Computed values

Compound, Space group, System, Functional, Remark, Result
(101)-oriented Y5PtZn4 surface, "P4/mmm, tetragonal", 6.9 Å film, DFT (r2SCAN), -, electron work function 3.42 eV
Rb2OsO2F4, C2/m, -, DFT (r2SCAN), -, formation energy from the elements -2.22 eV atom⁻¹
Nb3WV2C6, "Pm, monoclinic", "point defect v_Nb× (site 1 of 3), 24-atom cell, from the pure elements", DFT (r2SCAN), -, energy of formation 4.28 eV
L12 VCo3, -, "point defect Al_Co, 1 in 24", DFT (r2SCAN), -, energy of substitution -0.66 eV
CaZrFe4Si4, "P4/mmm, tetragonal", "point defect Al_Si (5-fold site), 1 in 16", DFT (PBEsol), doubtful, mean dopant-site bond length (CN = 5) 2.329 Å
Mg2GaAl3O8, "R3m, rhombohedral", "point defect Mg_Al×, 56-atom cell", hybrid DFT (HSE06), -, calculated largest E_g near the Fermi energy 4.943 eV; calculated gap between the highest occupied and lowest unoccupied levels 0.458 eV; net spin magnetisation per cell 1 μ_B; maximum local spin moment 0.227 μ_B
(100)-oriented BaPtIn3 surface, "I4mm, tetragonal", 9.5 Å film, rev-vdW-DF2, -, electronic DOS in a window of about ±0.2 eV centered on the Fermi energy 0.562 states/eV per atom
ScCoP, "Pnma, orthorhombic", -, HISS, -, electronic DOS in a window of about ±0.4 eV centered on the Fermi energy 0.456 states/eV per atom
Ba2AlTe4, "P2_1/m, monoclinic", "point defect V_Al×, 28-atom cell, from the pure elements", rMS-RPBEl, doubtful: it includes the strain energy of another functional's geometry, energy of formation 3.50 eV
Ca3SeC3, "P-6m2, hexagonal", -, hybrid DFT (HSE06), -, strong-absorption edge at α = 10 × 10⁴ cm⁻¹ 2.773 eV; reflectance at 589 nm 19.13 %; n(589 nm) 2.555; extinction coefficient k at 589 nm 0.000; n(193 nm) 2.458; extinction coefficient k at 193 nm 1.196
(10-10)-oriented beta-tellurium trioxide surface, -, 5.7 Å film, hybrid DFT (HSE06), -, calculated min. direct gap 2.519 eV
SrCa3Ir2Au2In8, "Cm, monoclinic", -, HISS, doubtful: it includes the strain energy of another functional's geometry, alloy formation enthalpy from the Amm2 parent compounds Sr2IrAuIn4 and Ca2IrAuIn4 -0.459 meV per atom